Simulation summary

compound  space group  case  method  remark  result
SrWF6  P312  -  PET-OMat-S (machine-learned potential)  -  lowest ω_opt(Γ) (< 0 if imaginary) 57.84 cm^-1
In4P3N  R3m  -  HSE06 hybrid DFT  -  electronic density of states near the Fermi level (within about 0.2 eV) 0.029 states/eV per atom
ScSBr  C2/m  -  DFT-LDA  -  lowest ω_opt(Γ) (< 0 if imaginary) 38.67 cm^-1
Ba2SCl2  P-3m1  -  PET-OMat-S+D3(BJ) (machine-learned potential)  -  average volume per atom 32.5 Å^3/atom
CrTiSi2C4  P3m1  -  BLYP  -  formation energy from the elements -0.10 eV per atom
HfSc3Ta4Ga4  I4mm  ε_[100] = -1.5%, uniaxial  r2SCAN+D3(BJ)-ATM  -  electronic density of states near the Fermi level (within about 0.4 eV) 0.650 states/eV per atom; E(ε) − E(0) 3.670 meV per atom; applied uniaxial stress (σ > 0 for tension) -4.053 GPa
Au3Cu  I4/mmm  -  PET-MAD-S 1.6 (machine-learned potential)  -  lowest ω_opt(Γ) (< 0 if imaginary) 73.09 cm^-1
GeIn2S2Te2  R3m  -  rVV10  doubtful  length of lattice vector c 39.50 Å